At the r2SCAN meta-GGA level, BiC2Hf4P (space group P-6m2, hexagonal) (remark: metallic, and in good metals electrons carry most of the heat) shows a K/G of 1.72, a longitudinal sound velocity of 4.75 km s⁻¹, a transverse sound velocity of 2.72 km s⁻¹, an average elastic wave velocity v_m of 3.02 km s⁻¹, a θ_Debye of 352 K and a minimal lattice thermal conductivity (k_min) of 0.87 W m⁻¹ K⁻¹.
According to r2SCAN+U+rVV10, BaCrF8Sn2 (space group P-1, triclinic) has a K/G of 2.08, a longitudinal sound velocity of 3.58 km s⁻¹, a transverse sound velocity of 1.94 km s⁻¹, an average elastic wave velocity v_m of 2.16 km s⁻¹, a θ_Debye of 259 K and a minimal lattice thermal conductivity (k_min) of 0.67 W m⁻¹ K⁻¹.
According to r2SCAN meta-GGA, CaYO2(O2) (space group Cm) has a K/G of 3.56, a longitudinal sound velocity of 5.56 km s⁻¹, a transverse sound velocity of 2.52 km s⁻¹, an average elastic wave velocity v_m of 2.84 km s⁻¹, a θ_Debye of 351 K and a minimal lattice thermal conductivity (k_min) of 1.0 W m⁻¹ K⁻¹.
According to r2SCAN meta-GGA, Co5Si3 (space group P6_3/mcm, hexagonal) (remark: metallic, and in good metals electrons carry most of the heat) has a K/G of 2.23, a longitudinal sound velocity of 6.62 km s⁻¹, a transverse sound velocity of 3.50 km s⁻¹, an average elastic wave velocity v_m of 3.92 km s⁻¹, a θ_Debye of 525 K and a minimal lattice thermal conductivity (k_min) of 1.5 W m⁻¹ K⁻¹.
At the r2SCAN meta-GGA level, Lu2CuO4 (space group I4/mmm) shows a K/G of 2.76, a longitudinal sound velocity of 5.14 km s⁻¹, a transverse sound velocity of 2.54 km s⁻¹, an average elastic wave velocity v_m of 2.85 km s⁻¹, a θ_Debye of 374 K and a minimal lattice thermal conductivity (k_min) of 1.1 W m⁻¹ K⁻¹.
According to r2SCAN+rVV10, CaAs4 (space group P41212) has a K/G of 2.52, a longitudinal sound velocity of 3.97 km s⁻¹, a transverse sound velocity of 2.02 km s⁻¹, an average elastic wave velocity v_m of 2.27 km s⁻¹, a θ_Debye of 226 K and a minimal lattice thermal conductivity (k_min) of 0.50 W m⁻¹ K⁻¹.
At the r2SCAN meta-GGA level, Cu3Au-type InLa3 (remark: metallic, and in good metals electrons carry most of the heat) shows a K/G of 1.56, a longitudinal sound velocity of 3.16 km s⁻¹, a transverse sound velocity of 1.86 km s⁻¹, an average elastic wave velocity v_m of 2.06 km s⁻¹, a θ_Debye of 192 K and a minimal lattice thermal conductivity (k_min) of 0.37 W m⁻¹ K⁻¹.
According to r2SCAN meta-GGA, Mg7Pd (space group R-3m, rhombohedral) (remark: metallic, and in good metals electrons carry most of the heat) has a K/G of 2.12, a longitudinal sound velocity of 5.35 km s⁻¹, a transverse sound velocity of 2.87 km s⁻¹, an average elastic wave velocity v_m of 3.21 km s⁻¹, a θ_Debye of 352 K and a minimal lattice thermal conductivity (k_min) of 0.84 W m⁻¹ K⁻¹.